DFT-r2SCAN run on monoclinic Be12Cu8Sc4Zn3Zr2(11-2) surface [C2/m] finished: surface energy σ = 1.99 J/m²
DFT-HSE06 run on Rh2O3(III)-type indium oxide (remark: with a line 76% as strong at 63 cm⁻¹) finished: wavenumber of the strongest Raman band above 50 cm⁻¹ at the HSE06 level = 171 cm^-1
r2SCAN+U run on monoclinic magnesium orthovanadate (Mg3V2O8) [P21/c] finished: atomic volume = 13.4 Å^3/atom
DFT (LDA) run on hexagonal BaPd [P63/mmc], compare: structure finished: DFT-LDA atomic volume = 34.74 Å^3/atom, LDA formation energy = -0.461 eV per atom